* beryllium hydride (BeH₂) (space group I4̄2d), (112) slab: DFT-r2SCAN specific surface energy 0.43 J/m²
* cesium indium gallium antimonide (Cs₆InGaSb₄) (space group P2₁/m), (101) slab: DFT-r2SCAN specific surface energy 0.11 J/m²
* tantalum tungsten boride (Ta₅W₄B₂) (space group Cmmm), (101) slab: DFT-r2SCAN specific surface energy 3.26 J/m²
* Ti₆SiC₄ (space group Cmcm), (130) slab: DFT-r2SCAN specific surface energy 1.95 J/m²
* NaAg₂TaSeS₃ (space group Pmn2₁), (120) slab: r2SCAN+rVV10 (remark: perhaps lowered by a distortion) specific surface energy 0.29 J/m²
* intermetallic V₂Ru₄ZnSn (space group P4/mmm), (100) slab: DFT-r2SCAN specific surface energy 2.32 J/m²
* tantalum platinum selenide (Ta₂PtSe₂) (space group I4/mmm), (001) slab: r2SCAN+rVV10 specific surface energy 0.26 J/m²
* Si2TeS3 (space group P2221), (110) surface: r2SCAN+rVV10 specific surface energy 0.66 J/m²
* BaSr₇Ga₄Nb₄O₂₄ (space group P3m1), (011̄1) slab: DFT-r2SCAN (remark: perhaps lowered by a distortion) specific surface energy 1.24 J/m²
* intermetallic Ca₃Rh₅In (space group P3̄m1), (101̄0) slab: DFT-r2SCAN specific surface energy 1.46 J/m²
* barium magnesium platinum oxide (BaMgPt₂O₆) (space group C222₁), (001) slab: DFT-r2SCAN (remark: may be polar) specific surface energy 1.54 J/m²
* CSe2 (space group Cmce), (203) surface: r2SCAN+rVV10 specific surface energy 0.14 J/m²